{"compound": "Y_Hf–V_O complex at the 180° (110) domain wall in orthorhombic Pca2_1 Hf0.5Zr0.5O2", "system": "tetragonal pattern flipped across the wall, polar layers aligned, layered cation order alternating along c, q = +1, sites (0, 0, 0) and (0.25, -0.25, 0.25) in the non-polar parent cell, 3-coordinated O site, 74 Å² of wall per defect, O passing through the cation plane as the wall moves", "method": "HSE06 on r2SCAN+rVV10 geometries", "remark": "not checked against measurements; depends on the cell's width; a lower path may be missing; an upper bound; uncorrected for its images' field, which can attract the wall", "activation energy of the single wall step that crosses the defect, taken in the easier direction [eV]": 0.230, "activation energy for the domain wall to step through the defect (harder direction) [eV]": 1.238, "largest overall uphill energy for the domain wall to get past the defect, easier of the two directions [eV]": 1.378, "overall DW propagation barrier across the defect site (harder direction) [eV]": 1.378}
{"compound": "the reaction Al(CH3)3* → Al(CH3)2* + CH3* on Rh(211) precovered with 7.5 CH3 per nm²", "system": "1.07 nm² cell", "method": "harmonic transition-state theory on r2SCAN+rVV10//rev-vdW-DF2", "remark": "the same calculation in rev-vdW-DF2 missed its lab check on clean surfaces' barriers; the layer rearranges into a higher form than its reference, and a lower one may exist; the slab's lower magnetic state isn't used; may be too fast, as any rise to the separated fragments isn't counted", "log10 of the reactive sticking probability at 300 °C, assuming no blocking by the layer": -9.1}
{"compound": "uncovered (110) surface of SnO2 with the rutile structure", "system": "ordered monolayer of the phosphonic acid C2H7O3P (R-PO(OH)2 → RPO3H* + H*, R = ethyl, H* on a surface anion), molecular coverage 3.11 nm⁻², 2 per periodic cell", "method": "optB88-vdW on rev-vdW-DF2 geometries", "remark": "not checked against measurements; sensitive to the slab's thickness; a proton has passed between the heads, so the equation gives their average form", "reaction energy per molecule relative to the uncoated surface and gas-phase molecules (negative = favorable) [eV]": -3.56}
{"compound": "4H-carborundum", "system": "substitutional Mo on the Si site (Mo_Si), 4H, Si(k) site, charge state +1, 1 unpaired electron", "method": "HSE06 (partly with r2SCAN force constants) + T-matrix", "remark": "not checked against measurements; the defect's scattering is probably a little low; a charged defect's resonance can depend on the cell's size; leaves out scattering by the defect's spin or reorientation; rough, as its electronic state depends on the k-points; the force constants are rough", "ν_res, lowest resonant scattering frequency of phonons, sharp or broad, from phase shifts [THz]": 4.0}
{"compound": "CuCl* on Al-terminated θ-CuAl2(001) with 19.2 H* per nm² already present", "system": "simulation cell of 1.46 nm² in the surface plane", "method": "r2SCAN+rVV10//rev-vdW-DF2", "remark": "the same calculation in rev-vdW-DF2 missed its lab check on clean surfaces", "adsorption energy ΔE_ads (exothermic negative) [eV]": -4.38}
{"compound": "bare (111) surface of cubic bixbyite In2O3", "system": "F atom (in ClF; bonded to Cl) of reacted ClF3 (split into ClF2 (on In and O) and F (on In)), 0.56 nm⁻² coverage", "method": "r2SCAN ΔSCF on r2SCAN+rVV10 geometries", "remark": "not checked against measurements; other products may be lower", "F 1s initial-state CLS relative to the F bonded to Cl in the free ClF3 molecule, mean of 3 such atoms [eV]": -0.55}
{"compound": "gas-phase dissociation Pd(MeCp)(allyl)⁺ → Pd(allyl)⁺ + MeCp", "method": "ωB97M-V//ωB97X-D3(BJ)", "remark": "not checked against measurements", "E_diss at 0 K [eV]": 2.62}
{"compound": "α-aluminum(III) oxide", "space_group": "R-3c", "system": "substitutional Os on the Al site (Os_Al), most stable configuration of each charge state", "method": "r²SCAN", "remark": "not checked against measurements", "lowest principal elastic dipole moment at charge -1 and EF = Ev (positive sign: defect expands the lattice) [eV]": 8.6, "intermediate principal double-force moment of the defect (elastic dipole, positive = expansive), charge -1, Fermi level at the top of the valence band [eV]": 17.7, "largest principal value of the elastic dipole tensor in charge state -1 with the Fermi level at the VBM (positive for lattice expansion) [eV]": 17.7}
{"compound": "sublimation 1/2 Al2(NMe2)4(Me)2(s) → AlC5H15N2(g)", "system": "P21/c molecular crystal, 4 f.u. per primitive unit cell, hypothetical packing using the Ga analogue as template, disorder reduced to one ordered configuration", "method": "rev-vdW-DF2", "remark": "this method missed its lab check on differences between like compounds; probably too high, as the crystal has no thermal expansion or disorder", "ΔS_subl (T = 298 K, P = 1 bar) [J/(mol K)]": 221}
{"compound": "amorphous In-Ga-Zn oxide (In:Ga:Zn = 3:2:1)", "system": "In atom (neighbours O at 2.04, 2.10, 2.10 and 2.23 Å; H at 1.89 Å; nearest metal In at 3.14 Å; 1.89 Å from the defect) at an O vacancy holding one H (charge +1; as H on metal; the missing O was bonded to 4 In; nearest metals In at 2.0 Å, In at 2.2 Å, In at 2.2 Å, In at 2.3 Å and Ga at 3.3 Å)", "method": "LAK ΔSCF on r2SCAN geometries", "remark": "not checked against measurements; a learned potential made the glass; without the cell's charged background, about 0.2 eV higher per unit of positive charge", "In 3d XPS binding energy shift vs. the mean over In atoms in the defect-free film [eV]": 0.16}
{"compound": "one nitrogen atom on free-standing monolayer hexagonal BN with a B monovacancy whose 3 surrounding atoms are replaced by O", "system": "at the energetically deepest site", "method": "r2SCAN+rVV10", "remark": "bonds of the sheet break open; a lower state that displaces an atom of the sheet isn't counted", "net spin moment [μB]": 1}
{"compound": "(2×1)-reconstructed Ge(100) surface with one Ge–OH and one Ge–H per dimer, all Ge–OH on the same side of the row", "system": "Al atom (in C4H10AlO; bonded to O and C, and to 2 O of the surface) of the adsorbed product of the step O-H* + AlMe2(OiPr) → O-AlMe(OiPr)* + CH4, 0.78 nm⁻² coverage", "method": "HSE06 ΔSCF on r2SCAN+rVV10 geometries", "remark": "its lab check passed, but had no case like this; its calibration, in a metal, may not carry over; the product may have lower forms", "binding energy Eb of the aluminum 2p3/2 level with respect to the vacuum level of the surface without adsorbates (calibrated to one measured line) [eV]": 77.78}
{"compound": "Cp adsorbed on Si-terminated MnP-type RhSi(011) (axes b < a < c) precovered with 12.6 Si per nm²", "system": "1.58 nm² cell", "method": "rev-vdW-DF2", "remark": "this method missed its lab check on clean surfaces; the search may have missed a lower arrangement of the layer", "formation energy referenced to gas-phase CH4 and H2 [eV]": 5.08, "E_ads − E_ads(clean surface), positive if weaker [eV]": 0.09}
{"compound": "reaction Ir(hfac)(CO)2* → Ir(CO)2* + hfac* on Ir(111) precovered with 7.4 Si per nm²", "system": "1.61 nm² cell, hfac: hexafluoroacetylacetonate", "method": "r2SCAN+rVV10//rev-vdW-DF2", "remark": "the same calculation in rev-vdW-DF2 missed its lab check on clean surfaces' barriers; only an estimate, as no saddle converged", "transition-state energy referenced to the vapor-phase reactant [eV]": -3.00}
{"compound": "quartz (silicon(IV) oxide)", "space_group": "P3_221", "system": "interstitial O next to substitutional Ge on the Si site (O_i–Ge_Si), most stable configuration of each charge state", "method": "HSE", "remark": "not checked against measurements", "minimum principal component of the elastic dipole tensor for q = 0 (positive = expansive) [eV]": -1.2, "intermediate eigenvalue of the elastic dipole tensor in charge state 0 (positive for lattice expansion) [eV]": 1.6, "largest principal value of the elastic dipole tensor in charge state 0 (positive for lattice expansion) [eV]": 10.4}
{"compound": "a-In-Zn-O (cation ratio In:Zn = 1:5)", "system": "O atom (bonded to 4 Zn at 1.92 to 1.99 Å), sample 5, generated by quenching, no defect introduced", "method": "LAK on r2SCAN geometries", "remark": "such values missed their lab check; a learned potential made the glass", "¹⁷O quadrupole coupling C_Q (eQV_zz/h) [MHz]": -1.36}
{"compound": "O_i near the amorphous SiO2/amorphous InGaZnO4 interface, model 2", "system": "z = 5.2 Å into a-InGaZnO4 (z = 0 at interface 2), nearest bonded atoms 1 O at q = +2, 1 Si and 2 Zn at q = -2", "method": "r²SCAN", "remark": "one site in one model; the glass itself may hold the carrier; the defect moves or rebonds away from this site; its depth differs with its charge; the same calculation in HSE06 missed its lab check", "ε(+1/0) − E_VBM, a-InGaZnO4 [eV]": 0.22, "ε(0/-2) − E_VBM, a-InGaZnO4 [eV]": 0.70}
{"compound": "trinickel silicide", "space_group": "Pm-3m", "system": "Co in an interstitial position (Co_i)", "method": "RPBE on r2SCAN geometries", "atomic magnetic moment of cobalt [μB]": 0.75}
{"compound": "lone Au ad-atom on Ag(100)", "method": "transition-state theory on PBEsol with r2SCAN+rVV10's prefactor", "remark": "the same calculation in r2SCAN+rVV10 missed its lab check on barriers", "jump rate per path along the easiest diffusion direction at 25 °C [s⁻¹]": 6.6, "jump rate per path along the easiest diffusion direction at 100 °C [s⁻¹]": 1300, "jump rate per path along the easiest diffusion direction at 250 °C [s⁻¹]": 580000, "jump rate per path along the easiest diffusion direction at 400 °C [s⁻¹]": 1.7e+07}
{"compound": "a-In-Zn-O (cation ratio In:Zn = 5:1)", "system": "O atom (neighbours Zn at 1.97 Å (which has 4 O), In at 2.10 Å (5 O), Zn at 2.10 Å (4 O), In at 2.33 Å (6 O); 1.61 Å from the defect) at an O vacancy (charge +2; the missing O was bonded to 1 In and 2 Zn; nearest metals Zn at 2.0 Å, Zn at 2.1 Å, In at 2.3 Å, Zn at 3.2 Å and In at 3.6 Å), 1 eV smearing, energy calibration from the experimental ZnO peak position", "method": "r2SCAN with a full core hole", "remark": "not checked against measurements; a learned potential made the glass", "peak absorption cross section at the oxygen K edge (1st peak out of 2) [Mb]": 0.99, "O K-edge absorption cross section at the 2nd of 2 peaks [Mb]": 0.64}
{"compound": "α-AlF3(01-12) at its sixfold site", "system": "reaction Al(C2H5)* + F* + Zn(C2H5)2(g) → Al(C2H5)2* + ZnF(C2H5)(g) at a top Al atom (originally bonded to 6 F), 1.92 nm² cell", "method": "HSE06-D3(BJ)//r2SCAN+rVV10", "remark": "not checked against measurements; a state may be metastable", "ligand uptake energy (negative = exothermic) [eV]": 2.06}
{"compound": "gaseous MoF5(hmds)", "system": "name: (bis(trimethylsilyl)amido)pentafluoromolybdenum", "method": "ωB97X-D3(BJ)", "E_ZPE [eV]": 6.654}
{"compound": "hydrolysis of the Si–C bond of Si(OH)3-CH3 (a low-k organosilicate cluster model) in aqueous solution", "system": "1 further explicit water, in pure water, an alternative to the lowest path found, dissociative path", "method": "ωB97M-V/SMD//B3LYP-D4", "remark": "this method missed its lab check; rough, as a constrained structure stands in for a saddle", "Gibbs energy of activation at 25 °C taken as the largest increase from the reactants or any preceding minimum [kJ mol⁻¹]": 223.3}
{"compound": "SrF2", "space_group": "Fm-3m", "system": "fluorite-type structure, in shear on (001) along [110], other stresses relaxed", "method": "r²SCAN", "true shear stress τ at γ = 1.4% [GPa]": 0.46, "true shear stress τ at γ = 3.5% [GPa]": 1.14, "true shear stress τ at γ = 7% [GPa]": 2.26, "true shear stress τ at γ = 10.5% [GPa]": 3.32, "true shear stress τ at γ = 14% [GPa]": 4.30, "true shear stress τ at γ = 17.5% [GPa]": 5.15}
{"compound": "Cl atom transfer from adsorbed Al(C2H5)2Cl to the Al-terminated Ni2Al3(10-11) surface, leaving Al(C2H5)2*", "method": "rev-vdW-DF2", "stretched Al-Cl bond length in the TS geometry (bond breaking) [Å]": 2.96, "abs(ν_imag) at the TS, rigid slab [cm-1]": 92, "net adsorbate charge at the transition state from Bader analysis [e]": -1.33, "ZPE correction to Ea,fwd [eV]": 0.02}
{"compound": "Hf(N(CH3)2)4 adsorbed on Si-terminated HfSi(210) (axes b < c < a)", "method": "rev-vdW-DF2", "remark": "this method missed its lab check", "adsorption energy ΔE_ads (exothermic negative) [eV]": -2.79, "ΔE_form (ref. Hf(s), CH4(g), NH3(g), H2(g)) [eV]": 2.93}
{"compound": "silylation channel of the gas-phase In(CH3)3 + Si2Cl6 reaction leading to In(SiCl3)(CH3)2 + SiCl3CH3", "method": "ωB97X-D3(BJ)", "TS entropy at 298 K and 1 bar relative to separated reactants (singlet pathway, step 1 of 2) [J/(mol K)]": -211.6, "ΔZPE‡ relative to separated reactants (singlet path, step 1 of 2) [kJ mol⁻¹]": 8.6}
{"compound": "an extra W atom in amorphous Si4O5N2", "system": "charge +2, Fermi level at mid-gap, mean over cells' lowest sites", "method": "DD-PBE0 on r2SCAN geometries", "remark": "not checked against measurements; a learned potential made the glass", "solution energy relative to a free W atom [eV]": -2.07}
{"compound": "clean Si(100) surface with the p(2×2) buckled-dimer reconstruction", "system": "one impact of a neutral 35 eV Ar atom, incidence angle 0° from the normal, aiming point displaced 0.1 Å from the centre of the widest gap between the outermost atoms, closest approach of the incident line 2.00 Å to Si 1.4 Å down and 0.10 Å to Si 2.7 Å down from the top, substrate temperature 0 K, at the moment of largest force on the projectile", "method": "r2SCAN molecular dynamics", "remark": "the slab is thin for this impact; one trajectory, not a mean", "projectile position along the inward surface normal, with the highest host atom as zero [Å]": 1.43}
{"compound": "cubic yttrium sesquioxide", "space_group": "Ia-3", "system": "vacant O site next to substitutional Al on the Y site (Va_O–Al_Y), charge +1, spin 1/2, on the Y site with 6 O at a mean 2.28 Å, about C1 symmetry, nucleus: Al with 4 O at 1.83 to 1.88 Å, part of the defect, 3.72 Å from the atom with the most spin", "method": "PBEsol on HSE06 geometries", "²⁷Al nuclear quadrupole coupling constant (NQCC) [MHz]": 3.44, "∫(ρ↑ − ρ↓) dV over the atom's Voronoi cell [electrons]": 0.026}
{"compound": "monoclinic ZrO2", "space_group": "P21/c", "system": "C on O's site next to C on O's site, charge -1, spin 1/2, on the O site with 4 Zr at a mean 2.21 Å and the O site with 3 Zr at a mean 2.09 Å, about C1 symmetry, nucleus: Zr with 5 O at 2.04 to 2.51 Å and 2 C at 2.14 to 2.18 Å, 2.18 Å from the atom with the most spin", "method": "HSE", "remark": "hardly checked against measurements for such a metal; this charge is never the stable one; the orbital term is left out, and may be large; the isotropic part lacks core polarization", "axial hyperfine parameter b of ⁹¹Zr (defined by A∥ = a + 2b) [MHz]": 0.70}
{"compound": "*CH2NH2 → *CHNH2 + *H on the Al/Ru-terminated RuAl(110) facet", "method": "rev-vdW-DF2", "remark": "this method missed its lab check", "barrier height from the adsorbed reactant to the transition state [eV]": 0.30}